Computed values

ZrTa$_5$C$_3$Ge$_3$ (space group P3m1, No. 156) | WC | computed bandgap: 0.0 eV
MgZn$_3$S$_2$TeSe (space group Pm, No. 6) | r2SCAN | computed bandgap: 1.7 eV
Cs$_2$Sr$_2$PAs (space group P4mm, No. 99), -2.25% (001) biaxial strain | PBE0 | computed bandgap: 2.6 eV
Bi$_2$SbS$_2$ (space group C2/m, No. 12) | MVS | computed bandgap: 0.8 eV
SnC2N2Se2 (space group P-1), at 1 GPa | HSE06 | computed bandgap: 2.8 eV
ordered SiS$_{0.5}$Se$_{1.5}$ (space group C2/m, No. 12), ordering with C2/m symmetry, 50% of pairs unlike | HSEsol | computed bandgap: 3.1 eV
C$_6$H$_{10}$F$_6$N$_2$Si (space group P2/c, No. 13) | HSE06+D3 | computed bandgap: 5.6 eV
tetragonal SrZrO3 (space group I4/mcm) | r2SCAN | computed bandgap: 4.2 eV
Ni$_4$AgPdSn$_8$ (space group C2/m, No. 12), -3% (001) biaxial strain | LDA | computed bandgap: 0.0 eV
CH4N2O (space group P21212), at 0.5 GPa | HSE06+D3(BJ) (remark: doubtful: it relaxed to a cell whose proportions differ from the given one's by over 8%) | computed bandgap: 7.0 eV
Cu$_2$NiSn (space group R3m, No. 160), 10 GPa | HSE06 | computed bandgap: 0.0 eV
Fe$_2$Co$_3$PtNi$_2$ (space group Pmm2, No. 25) | r2SCAN+rVV10 | computed bandgap: 0.0 eV